Calculated properties

TlAlSiO4 (space group Pnma), holes | r2SCAN+SOC | S at carrier concentration 1e+18 cm⁻³ and T = 300 K: 757 μV K⁻¹ | S at carrier concentration 1e+19 cm⁻³ and T = 300 K: 559 μV K⁻¹ | S at carrier concentration 1e+20 cm⁻³ and T = 300 K: 363 μV K⁻¹ | S at carrier concentration 1e+21 cm⁻³ and T = 300 K: 179 μV K⁻¹
tetragonal BiOCl (space group P4/nmm) | r2SCAN+rVV10 | calculated E$_g$: 2.98 eV; vs experimental value: band gap = 3.22 eV
NbTaZnO$_6$ (space group No. 18), at 600 K | r2SCAN | lattice thermal conductivity κ$_L$ of an individual 100 nm crystallite along the a axis: 2.6 W/(m·K) | grain-interior phonon thermal conductivity parallel to b at 100 nm grain size: 1.8 W/(m·K) | c-axis κ$_{ph}$ within one 100 nm crystallite: 1.8 W/(m·K)
monoclinic gadolinium sesquioxide (space group No. 12), at 300 K | r2SCAN | phonon frequency below which 50% of the heat is carried: 52 cm-1 | phonon frequency below which 90% of the heat is carried: 183 cm-1
TeO$_2$ (tellurium(IV) oxide) (space group No. 43) | r2SCAN | elastic stiffness C44: 5.0 GPa | elastic stiffness C55: 11.6 GPa | elastic stiffness C66: 108 GPa
Zn$_2$SnO$_4$ (dizinc stannate) (space group No. 65) | r2SCAN | E$_{form}$: -1.69 eV atom⁻¹
ZnCaSrAsP (space group No. 36) | r2SCAN+SOC (remark: The undoped crystal's own electrons and holes change the coefficient by 10 μV/K or more up to 10¹⁸ per cm³ at 900 K, and the second set's often at heavier doping and lower temperature too. Those values hang on the gap, and on giving electrons and holes the same relaxation time. r2SCAN usually makes a gap too narrow. HSE06 gives these bands a gap of 1.39 eV) | relaxation-time-normalized electrical conductivity of the undoped crystal parallel to the a axis at 600 K: 0.00019 ×10¹⁸ per Ω m s | relaxation-time-normalized electrical conductivity of the undoped crystal parallel to the a axis at 900 K: 0.012 ×10¹⁸ per Ω m s | σ$_{bb}$/τ at zero doping and T = 600 K: 4.6e-05 ×10¹⁸ per Ω m s | σ$_{bb}$/τ at zero doping and T = 900 K: 0.0029 ×10¹⁸ per Ω m s | c-axis electrical conductivity per relaxation time σ/τ of the undoped material at 600 K: 7.4e-05 ×10¹⁸ per Ω m s | c-axis electrical conductivity per relaxation time σ/τ of the undoped material at 900 K: 0.0050 ×10¹⁸ per Ω m s
ZnRaAsF (space group No. 129) | r2SCAN | Ra phonon band center: 75 cm-1 | Zn phonon band center: 121 cm-1 | As phonon band center: 139 cm-1 | F phonon band center: 220 cm-1